Computed values

## amorphous Ge39Se61
a learned potential results
density (d): 4.346 g cm⁻³
total atom concentration: 34.21 atoms/nm³
MCN: 2.778

## amorphous Y<sub>2</sub>O<sub>3</sub>/Ta<sub>2</sub>O<sub>5</sub>-doped HfO<sub>2</sub> (4.9 mol% Y<sub>2</sub>O<sub>3</sub> and 3.8 mol% Ta<sub>2</sub>O<sub>5</sub>)
r2SCAN with HSE06's shift results
remark: a learned potential made the glass
calculated optical band gap E<sub>g</sub> from the Tauc plot: 5.18 eV
optical constant n at 633 nm: 2.081

## amorphous Si<sub>0.5</sub>Y<sub>0.26</sub>Ba<sub>0.24</sub>O<sub>1.31</sub>N<sub>0.21</sub>
r2SCAN with HSE06's shift results
remark: a learned potential made the glass
calculated optical band gap E<sub>g</sub> from the Tauc plot: 5.27 eV
optical constant n at 633 nm: 1.775

## amorphous HfO<sub>2</sub>-Al<sub>2</sub>O<sub>3</sub>-La<sub>2</sub>O<sub>3</sub> (molar ratio 85.1:10.3:4.6)
r2SCAN meta-GGA results
remark: a learned potential made the glass
static dielectric constant ε<sub>0</sub>: 18.6

## amorphous Te<sub>62</sub>Sb<sub>22</sub>Ge<sub>16</sub>
r2SCAN+rVV10 results
remark: a learned potential made the glass
mass per unit volume: 5.731 g cm⁻³
Young's modulus E: 22.6 GPa
average coordination number Z: 2.73
mean bond length ⟨d⟩: 2.831 angstrom
formation energy: 0.0281 eV atom⁻¹

## amorphous Se<sub>54</sub>Ge<sub>30</sub>Si<sub>16</sub>
r2SCAN+rVV10 results
remark: a learned potential made the glass
mass per unit volume: 4.187 g cm⁻³
Young's modulus E: 26.2 GPa
average coordination number Z: 2.90
mean bond length ⟨d⟩: 2.421 angstrom
formation energy: -0.220 eV atom⁻¹

## amorphous Ta<sub>2</sub>O<sub>5</sub>-ZrO<sub>2</sub> (molar ratio 53.8:46.2)
r2SCAN+rVV10 results
remark: a learned potential made the glass
mass per unit volume: 7.118 g cm⁻³
Young's modulus E: 108 GPa
mean cation coordination number: 5.94
mean bond length ⟨d⟩: 2.022 angstrom
formation energy: -3.20 eV atom⁻¹

## amorphous Zr52Hf37La11 oxide
r2SCAN meta-GGA results
remark: a learned potential made the glass
static dielectric constant ε<sub>0</sub>: 21.7

## amorphous Ge<sub>45</sub>Se<sub>39</sub>As<sub>16</sub>
r2SCAN meta-GGA results
remark: a learned potential made the glass
static dielectric constant ε<sub>0</sub>: 19.5

## amorphous Si<sub>0.8</sub>B<sub>0.2</sub>O<sub>1.07</sub>N<sub>0.55</sub>
r2SCAN meta-GGA results
remark: a learned potential made the glass
static dielectric constant ε<sub>0</sub>: 4.65

## amorphous GeO<sub>2</sub>-doped SnO<sub>2</sub> (23 mol% GeO<sub>2</sub>)
r2SCAN meta-GGA results
remark: a learned potential made the glass
static dielectric constant ε<sub>0</sub>: 13.8

## amorphous Hf<sub>0.33</sub>Y<sub>0.25</sub>Si<sub>0.24</sub>Zr<sub>0.18</sub>O<sub>0.77</sub>N<sub>0.74</sub>
r2SCAN+rVV10 results
remark: a learned potential made the glass
mass per unit volume: 6.443 g cm⁻³
Young's modulus E: 135 GPa
mean cation coordination number: 5.47
mean bond length ⟨d⟩: 2.124 angstrom
formation energy: -2.56 eV atom⁻¹

## amorphous B<sub>51</sub>N<sub>35</sub>C<sub>14</sub> (density 2.341 g/cm³)
r2SCAN+rVV10 results
remark: a learned potential made the glass
Young's modulus E: 238 GPa
average coordination number Z: 3.24
mean bond length ⟨d⟩: 1.511 angstrom
formation energy: -0.547 eV atom⁻¹
pressure: -1.1 GPa

## amorphous As<sub>40</sub>Ge<sub>10</sub>Se<sub>50</sub>
r2SCAN with HSE06's shift results
remark: a learned potential made the glass
optical constant n at 1550 nm: 2.880

## amorphous Fe79B8P7Co6
r2SCAN meta-GGA results
remark: a learned potential made the glass
mass per unit volume: 7.392 g cm⁻³
average coordination number Z: 12.4
mean bond length ⟨d⟩: 2.534 angstrom
formation energy: 0.00319 eV atom⁻¹

## amorphous Si55Y28Al17 oxynitride with 32% N
r2SCAN+rVV10 results
remark: a learned potential made the glass
mass per unit volume: 3.581 g cm⁻³
Young's modulus E: 121 GPa
mean cation coordination number: 4.75
mean bond length ⟨d⟩: 1.964 angstrom
formation energy: -2.62 eV atom⁻¹

## amorphous Al63Ca17Zr12Si8 oxynitride with 40% N
r2SCAN+rVV10 results
remark: a learned potential made the glass
mass per unit volume: 3.376 g cm⁻³
Young's modulus E: 151 GPa
mean cation coordination number: 4.65
mean bond length ⟨d⟩: 2.003 angstrom
formation energy: -2.48 eV atom⁻¹

## amorphous Fe<sub>68</sub>P<sub>17</sub>Ga<sub>15</sub>
r2SCAN meta-GGA results
remark: a learned potential made the glass
mass per unit volume: 7.228 g cm⁻³
average coordination number Z: 11.9
mean bond length ⟨d⟩: 2.580 angstrom
formation energy: -0.0992 eV atom⁻¹

## amorphous Te<sub>52</sub>Se<sub>26</sub>Ge<sub>22</sub>
r2SCAN with HSE06's shift results
remark: a learned potential made the glass; this method failed a lab check: Tauc gap, between like materials
calculated optical band gap E<sub>g</sub> from the Tauc plot: 0.848 eV

## amorphous La<sub>2</sub>O<sub>3</sub>-Nb<sub>2</sub>O<sub>5</sub>-SiO<sub>2</sub> (molar ratio 46.5:28.9:24.6)
r2SCAN+rVV10 results
remark: a learned potential made the glass
mass per unit volume: 5.459 g cm⁻³
Young's modulus E: 84.4 GPa
mean cation coordination number: 6.43
mean bond length ⟨d⟩: 2.274 angstrom
formation energy: -3.41 eV atom⁻¹

## amorphous Ge<sub>41</sub>Te<sub>25</sub>S<sub>21</sub>Sb<sub>13</sub>
r2SCAN+rVV10 results
remark: a learned potential made the glass
mass per unit volume: 4.939 g cm⁻³
Young's modulus E: 30.7 GPa
average coordination number Z: 3.00
mean bond length ⟨d⟩: 2.574 angstrom
formation energy: -0.0207 eV atom⁻¹

## amorphous Si71Sr29 oxide
r2SCAN with HSE06's shift results
remark: a learned potential made the glass
calculated optical band gap E<sub>g</sub> from the Tauc plot: 6.19 eV
optical constant n at 633 nm: 1.562

## amorphous Al56Hf34Nb10 oxide
r2SCAN+rVV10 results
remark: a learned potential made the glass
mass per unit volume: 5.824 g cm⁻³
Young's modulus E: 144 GPa
mean cation coordination number: 5.37
mean bond length ⟨d⟩: 1.952 angstrom
formation energy: -3.35 eV atom⁻¹

## amorphous SiO<sub>2</sub>-P<sub>2</sub>O<sub>5</sub>-B<sub>2</sub>O<sub>3</sub> (molar ratio 81.7:9.5:8.9)
r2SCAN with HSE06's shift results
remark: a learned potential made the glass
calculated optical band gap E<sub>g</sub> from the Tauc plot: 7.94 eV
optical constant n at 633 nm: 1.466

## amorphous Co<sub>75</sub>Si<sub>13</sub>B<sub>12</sub>
r2SCAN meta-GGA results
remark: a learned potential made the glass
mass per unit volume: 7.950 g cm⁻³
average coordination number Z: 12.1
mean bond length ⟨d⟩: 2.440 angstrom
formation energy: -0.0471 eV atom⁻¹

## amorphous Si<sub>0.69</sub>La<sub>0.25</sub>Ti<sub>0.06</sub>O<sub>0.94</sub>N<sub>0.62</sub>
HSE06 hybrid DFT results
remark: a learned potential made the glass
calculated band gap E<sub>g</sub> including band-tail states: 3.55 eV

## amorphous SiO<sub>2</sub>-Al<sub>2</sub>O<sub>3</sub>-La<sub>2</sub>O<sub>3</sub> (molar ratio 71.8:17.9:10.3)
r2SCAN meta-GGA results
remark: a learned potential made the glass
formation energy: -3.107 eV atom⁻¹

## amorphous S<sub>65</sub>Ge<sub>23</sub>In<sub>12</sub>
r2SCAN meta-GGA results
remark: a learned potential made the glass
static dielectric constant ε<sub>0</sub>: 9.06

## amorphous Mg<sub>0.52</sub>Si<sub>0.38</sub>Ta<sub>0.1</sub>O<sub>0.77</sub>N<sub>0.51</sub>
a learned potential results
density (d): 3.656 g cm⁻³
total atom concentration: 82.39 atoms/nm³
mean cation coordination number: 4.51

## amorphous Sb<sub>60</sub>Se<sub>35</sub>As<sub>5</sub>
r2SCAN with HSE06's shift results
remark: a learned potential made the glass; this method failed a lab check: Tauc gap, between like materials
calculated optical band gap E<sub>g</sub> from the Tauc plot: 0.444 eV

## amorphous Hf<sub>0.55</sub>Al<sub>0.45</sub>O<sub>1.47</sub>N<sub>0.2</sub>
r2SCAN meta-GGA results
remark: a learned potential made the glass
static dielectric constant ε<sub>0</sub>: 14.5

## amorphous SrO-SiO<sub>2</sub>-Sc<sub>2</sub>O<sub>3</sub> (molar ratio 56.4:37.2:6.4)
a learned potential results
density (d): 3.770 g cm⁻³
total atom concentration: 64.97 atoms/nm³
mean cation coordination number: 5.689